DFT results

r2SCAN+rVV10 run on MgZn2Se3 in Cc finished: K_0 = 61 GPa
HSE06, intrinsic part, bands filled at 300 K run on SrPd₃O₄ in Pm3̄n finished: spin-Hall conductivity (SHC) at the HSE06 level = 4 ħ/e S/cm, σ_SH (HSE06, spin ∥ spin current) = 0 ħ/e S/cm
r2SCAN, intrinsic part, bands filled at 300 K run on Ni₂SbTe in P6̄m2 finished: r2SCAN spin Hall conductivity with spin polarization parallel to the spin current = 129 ħ/e S/cm, σ_SH (r2SCAN) = 232 ħ/e S/cm
PBEsol run on Cu₂HfGa in P6₃/mmc finished: formation energy per atom = -0.33 eV atom⁻¹